At the DFT (r2SCAN) level, Ti3Ga4 in No. 139 shows a bulk modulus of 120 GPa.

At the DFT (r2SCAN) level, B2 ScRu in No. 221 shows a bulk modulus of 152 GPa.

According to DFT (r2SCAN), Sr3AgAl3Ge2 in P-62m has a bulk modulus of 53 GPa.

According to DFT (r2SCAN), La3RhAg2In3 in No. 189 has a bulk modulus of 67 GPa.

According to DFT (r2SCAN), Mg2Zr2NiPtZn2 in P-4m2 has a bulk modulus of 118 GPa.

At the DFT (r2SCAN) level, Y2Rh3Zn in No. 166 shows a bulk modulus of 139 GPa.

At the r2SCAN+rVV10 level, C12H14Cl4CuF2N2 in No. 14 shows a bulk modulus of 14 GPa.

At the DFT (r2SCAN) level, MgAgAs-type ErNiSb shows a bulk modulus of 103 GPa.